First-principles data

## bare α-Al2O3(0001), recoil ejection of Al from the surface, kick 25° from the outward normal at a random open azimuth to the Al atom, which has 3 Al-O bonds to the surface and is outermost, 1.37 nm² cell at 0 K, one trajectory after a recoil of 18.42 eV
r²SCAN molecular dynamics results
backward pull on the Al atom 52.48 fs into the trajectory: 1.27 eV/Å
backward pull on the Al atom 64.92 fs into the trajectory: 0.68 eV/Å

## adsorbate-free Al(111), recoil ejection of Al from the surface, kick 25° from the outward normal at a random open azimuth to the Al atom, which has 9 Al-Al bonds to the surface and is outermost, 0.83 nm² cell at 0 K, one trajectory after a recoil of 5.38 eV
r²SCAN molecular dynamics results
backward pull on the Al atom 10.12 fs into the trajectory: 0.68 eV/Å
backward pull on the Al atom 19.36 fs into the trajectory: 0.56 eV/Å
backward pull on the Al atom 29.1 fs into the trajectory: 0.70 eV/Å
backward pull on the Al atom 39.37 fs into the trajectory: 0.96 eV/Å
backward pull on the Al atom 50.34 fs into the trajectory: 1.14 eV/Å
backward pull on the Al atom 62.27 fs into the trajectory: 1.17 eV/Å